Calculated properties

When a single N-for-O substitution in a low-density model of amorphous InGaZnO4 at 5.24 g/cm³ (site-averaged) is calculated with HISS (remark: a learned potential made the glass; not checked against measurements, and a related check on crystals missed; a single hole may be bound too weakly), the effective correlation energy U is 0.85 eV.

When an isolated neutral N–Mn atom pair (minimum-energy electronic state among those found) is calculated with scalar-relativistic r2SCAN, the energy of the next electron configuration found above the lowest (0.4 Å apart) is 0.18 eV, the energy of the next electron configuration found above the lowest (0.45 Å apart) is 0.03 eV, the energy of the next electron configuration found above the lowest (0.5 Å apart) is 0.08 eV, the energy of the next electron configuration found above the lowest (0.6 Å apart) is 0.03 eV, the energy of the next electron configuration found above the lowest (0.7 Å apart) is 0.48 eV and the energy of the next electron configuration found above the lowest (1.2 Å apart) is 0.67 eV.

When InGaZnO4 (space group R3m) doped with 3.1×10²¹ cm⁻³ Ce on 25% of the Ga sites (gallium and zinc occupying different crystal layers, neutral dopant superlattice, r2SCAN cell parameters of the undoped host, SOC excluded) is calculated with TASK on r2SCAN geometries (remark: not checked against measurements; one dopant per cell can't show mixed charge states; dopant states pin the Fermi level, so the carrier count is an estimate), the number of free electrons per dopant is 0.14.

We ran transition-state theory on rev-vdW-DF2//r2SCAN+rVV10 on the reaction Ru(EtCp)2 → C14H17Ru* + H* (by C-H scission; Ru(EtCp)2 = bis(ethylcyclopentadienyl)ruthenium) at a full inhibitor layer of hexamethyldisilazane (bound by SiMe3(NHSiMe3) → Si2C6H18N* + ½ H2; 1.9 per nm²) on clean Ru(0001) surface (lateral cell area 1.57 nm², under 10 Pa of gas) (remark: not checked against measurements; with estimated vibrations) and found that its Arrhenius activation energy of the reaction from the adsorbed state (250 °C) is 0.78 eV, its log10 of the rate constant of the reaction from the adsorbed state in s⁻¹ (250 °C) is 5.4, its log10 of the reverse rate constant in s⁻¹ (250 °C) is 10.1 and its log10 of the reaction probability per collision (250 °C) is -7.9.

We ran PBE0-D3(BJ)//ωB97X-D3(BJ) on the gas-phase dissociative ionization e⁻ + SiH3(NEtMe) → SiH3 + NEtMe⁺ (rearranged) + 2 e⁻ (remark: not checked against measurements) and found that its thermochemical threshold energy at 0 K is 8.85 eV.

When an isolated pair of neutral Zr and Sb atoms (lowest electronic state found, head-on collision, by centre-of-mass energy) is calculated with scalar-relativistic ωB97M-V (remark: not checked against measurements), the distance of closest approach (at 1 eV) is 2.058 Å, the distance of closest approach (at 3 eV) is 1.969 Å, the distance of closest approach (at 10 eV) is 1.786 Å, the distance of closest approach (at 30 eV) is 1.535 Å, the distance of closest approach (at 100 eV) is 1.227 Å and the distance of closest approach (at 300 eV) is 0.951 Å.

When the decomposition of adsorbed SiH2N(C(CH3)(NCH3))(CH3) to adsorbed Me-amd and SiH2 on Si-terminated MnP-type RhSi(011) (lattice parameters b < a < c) (Me-amd: N,N'-dimethylacetamidinate) is calculated with rev-vdW-DF2, the N-Si distance in the transition state (breaking bond) is 2.25 Å, the magnitude of the transition state's imaginary frequency (rigid slab) is 131 cm-1, the net Bader charge on the adsorbate in the transition state is -0.22 e and the zero-point correction to the forward barrier is 0.00 eV.

We ran TASK on r2SCAN geometries on SnO2 (tetragonal, P42/mnm) with 2.08% Bi occupancy of the Sn site (5.7×10²⁰ cm⁻³) (periodically repeated neutral dopants, lattice constants fixed at the undoped r2SCAN values, no SOC) (remark: not checked against measurements) and found that its theoretical mean energy of the majority-spin Bi s level in the gap (above the valence band edge) is 1.60 eV, its theoretical bottom of the majority-spin Bi s level in the gap (above the valence band edge) is 1.50 eV, its theoretical top of the majority-spin Bi s level in the gap (above the valence band edge) is 1.62 eV, its filling of the majority-spin Bi s level in the gap is 100 % and its share on Bi of the majority-spin Bi s level in the gap is 32 %.

When the gas-phase reaction La(hfac)3 → La(hfac)2 + hfac (hfac: hexafluoroacetylacetonato) is calculated with a collision-limit estimate on ωB97M-V//PBE0-D3(BJ) (remark: not checked against measurements), the log10 of an upper bound on the high-pressure rate constant in s⁻¹ (200 °C) is -30.0, the log10 of an upper bound on the high-pressure rate constant in s⁻¹ (300 °C) is -21.0 and the log10 of an upper bound on the high-pressure rate constant in s⁻¹ (400 °C) is -14.7.

When (Sr, Hf)-codoped w-GaN with Sr on 25% and Hf on 25% of cation sites (cell and ions relaxed to zero stress, single Ga24Sr12Hf12N48 SQS cell) is calculated with HSE06 (remark: the same calculation in r2SCAN+rVV10 missed its lab check), the optical permittivity perpendicular to c is 5.50 and the optical permittivity along c is 5.59.

We ran r2SCAN-D4/SMD//B3LYP-D4 on the aqueous cleavage of the Zn-O bond of Zn(OH)(H2O)2-OGa(OH)2(H2O) (a cluster model of an oxide of In, Ga, Zn or Sn, such as IGZO or ITO) by oxalic acid (3 further explicit waters, etchant at 1 mol/L, a path on which the metal first binds the new group) (remark: this method missed its lab check; the change with temperature is unreliable; the metal has fewer neighbors than in many solids, so may react far more easily than its film; the metal may hold too few waters; ωB97M-V's barriers on metals are below measured ones; forms with a further bridge, which can be much lower, were left out) and found that its log10 of the Eyring rate per bond in s⁻¹ (80 °C, 1 mol/L of etchant) is 8.7.

When the reaction CH3F* → CH3* + F* on Si-terminated C49-TiSi2(021) (axes a < c < b) is calculated with harmonic transition-state theory on rev-vdW-DF2 (remark: this method missed its lab check on barriers), the log10 of the forward rate constant in s⁻¹ (200 °C) is 4.1, the log10 of the forward rate constant in s⁻¹ (300 °C) is 5.5, the log10 of the forward rate constant in s⁻¹ (400 °C) is 6.6, the log10 of the backward rate constant in s⁻¹ (300 °C, per site at unit coverages) is -14.4 and the log10 of the reaction probability per collision from the gas (300 °C) is -7.0.